Within rev-vdW-DF2, F_Si in CoSi(100) (Co/Si-terminated, site depth 3.0 Å) (F relaxes off the site) is found to have a F height above the topmost atoms of the clean surface of -2.36 Å, a shift of F from its lattice site of 0.85 Å, a nearest F–Co separation of 1.95 Å, a partial charge on F from Bader analysis of -0.71 e and a greatest distance moved by a host atom of 0.66 Å.
F in place of one Ti atom 1.3 Å below the Al-terminated Al3Ti(110) surface (F relaxes off the site) was studied in rev-vdW-DF2 (remark: metastable, as the impurity lies lower away from the site), where its F height above the topmost atoms of the clean surface equals 0.11 Å, its shift of F from its lattice site equals 2.16 Å, its nearest F–Al separation equals 1.86 Å, its partial charge on F from Bader analysis equals -1.00 e and its greatest distance moved by a host atom equals 0.51 Å.
Within rev-vdW-DF2, F in place of one Pt atom 4.0 Å below the Si-terminated PtSi(011) surface (axes b < a < c, F relaxes off the site) is found to have a F height above the topmost atoms of the clean surface of -3.94 Å, a shift of F from its lattice site of 1.07 Å, a nearest F–Si separation of 1.83 Å, a partial charge on F from Bader analysis of -0.95 e and a greatest distance moved by a host atom of 0.25 Å.
the transition-state structure for F diffusing into the Ru(0001) slab (1.7 F atoms/nm², between its most stable site on the surface and that 2.15 to 4.3 Å deep) was studied in rev-vdW-DF2, where its F height above the topmost atoms of the clean surface equals -2.07 Å, its nearest F–Ru separation equals 1.88 Å and its partial charge on F from Bader analysis equals -0.67 e.
F substituting for one Al atom in the top layer of Al/Ru-terminated RuAl(110) (F relaxes off the site) was studied in rev-vdW-DF2, where its F height above the topmost atoms of the clean surface equals 1.41 Å, its shift of F from its lattice site equals 2.35 Å, its nearest F–Al separation equals 1.79 Å, its partial charge on F from Bader analysis equals -0.82 e and its greatest distance moved by a host atom equals 0.26 Å.
Si-terminated C54-TiSi2(111) with subsurface interstitial F (axes a < b < c, 1.5 F atoms/nm², most stable site up to 2.15 Å deep) was studied in rev-vdW-DF2 (remark: the clean surface is partly reconstructed), where its F height above the topmost atoms of the clean surface equals -1.90 Å, its nearest F–Si separation equals 1.85 Å, its nearest F–Ti separation equals 1.99 Å and its partial charge on F from Bader analysis equals -0.93 e.
Within rev-vdW-DF2, the fluorine atom adsorbed on the Si termination of Mo3Si(110) (1.5 F atoms/nm², most stable site) is found to have a F height above the topmost atoms of the clean surface of 1.75 Å, a nearest F–Si separation of 1.65 Å and a partial charge on F from Bader analysis of -0.85 e.
F in place of one Mo atom 4.6 Å below the Mo(100) surface (F relaxes off the site) was studied in rev-vdW-DF2, where its F height above the topmost atoms of the clean surface equals -4.55 Å, its shift of F from its lattice site equals 1.03 Å, its nearest F–Mo separation equals 2.20 Å, its partial charge on F from Bader analysis equals -0.77 e and its greatest distance moved by a host atom equals 0.08 Å.
substitutional F at a top-layer Al site of the Al-terminated θ-CuAl2(001) surface (F relaxes off the site) was studied in rev-vdW-DF2 (remark: metastable, as the impurity lies lower away from the site), where its F height above the topmost atoms of the clean surface equals 1.21 Å, its shift of F from its lattice site equals 2.37 Å, its nearest F–Al separation equals 1.84 Å, its partial charge on F from Bader analysis equals -0.95 e and its greatest distance moved by a host atom equals 0.44 Å.
F in place of one Pd atom 4.5 Å below the Pd(111) surface was studied in rev-vdW-DF2, where its F height above the topmost atoms of the clean surface equals -4.70 Å, its shift of F from its lattice site equals 0.20 Å, its nearest F–Pd separation equals 2.60 Å, its partial charge on F from Bader analysis equals -0.65 e and its greatest distance moved by a host atom equals 0.06 Å.
Within rev-vdW-DF2, F in place of one Ni atom 4.0 Å below the ferromagnetic Ni(111) surface is found to have a F height above the topmost atoms of the clean surface of -4.28 Å, a shift of F from its lattice site of 0.27 Å, a nearest F–Ni separation of 2.29 Å, a partial charge on F from Bader analysis of -0.71 e, a change in the slab's magnetic moment of 0.1 μB and a greatest distance moved by a host atom of 0.04 Å.
Within rev-vdW-DF2, a substitutional F impurity at a lattice site 2.2 Å beneath the (110) surface of W is found to have a F height above the topmost atoms of the clean surface of -1.58 Å, a shift of F from its lattice site of 0.59 Å, a nearest F–W separation of 2.16 Å, a partial charge on F from Bader analysis of -0.76 e and a greatest distance moved by a host atom of 0.14 Å.